Simulation summary

We ran LDA on an isolated sheet of InSb<sub>3</sub>S<sub>6</sub> (P2<sub>1</sub>/m, no. 11) (2 layers thick) (remark: doubtful: the cells may differ in a second way, such as a distortion that only some of them made, so their differences needn't come from the stated change) and found that its conduction band minimum below the vacuum level is 4.75 eV.

When the (11-20) facet of ordered In<sub>0.2</sub>Ga<sub>0.8</sub>P<sub>0.4</sub>Sb<sub>0.6</sub> (R3m, no. 160) (8.4 Å thick film) is calculated with GGA-PBEsol, the conduction band minimum below the vacuum level is 4.05 eV.